Simulation summary

Calculations on ordered Sr$_{0.5}$Ca$_{0.5}$AgNiSi$_{2}$ (C222, orthorhombic) with HSE06 yield a theoretical VBM–CBM gap of 0.00 eV.

Calculations on Li$_{5}$InF$_{8}$ (I$\bar{4}$m2, tetragonal) with PBEsol yield a modulus of rigidity (Hill average) of 33.97 GPa, a Young's modulus (Voigt–Reuss–Hill average) of 88.91 GPa, a polycrystalline Poisson's ratio ν (Hill average) of 0.309, a longitudinal wave velocity of the polycrystalline aggregate of 5.717 km s⁻¹ and a shear sound speed (polycrystalline) of 3.006 km s⁻¹.

Calculations on Au2AgNiIn2 (P-4m2) with PBEsol+DMFT yield a largest paramagnetic-state d-shell local moment at long times of 0.363 μB, an instantaneous d-shell moment (maximum over sites) of 1.019 μB and a quasiparticle mass enhancement of 1.723.

With HSE03, we obtain for ordered W$_{0.5}$Mo$_{0.5}$Ru (P4/mmm, tetragonal) a theoretical VBM–CBM gap of 0.00 eV.

Calculations on YPd2Al3 (P6/mmm) (-1.5% biaxial strain in the (10-10) plane) with r2SCAN yield a theoretical VBM–CBM gap of 0.00 eV.

With rVV10, we obtain for Te2O3F2 (P-1) (+1% biaxial strain in the (001) plane) a softest optical mode frequency at q = 0 (negative if unstable) of 68.62 cm⁻¹.

Calculations on ScTiPd$_{4}$Al$_{2}$ (P4/mmm, tetragonal) with WC yield a near-Fermi-level density of states (DOS, window half-width ≈ 0.2 eV) of 0.593 states/eV per atom.

Calculations on ScTaO$_{4}$ (I$\bar{4}$m2, tetragonal) with r²SCAN+D3(BJ)-ATM yield an electron effective mass of 0.51 m0.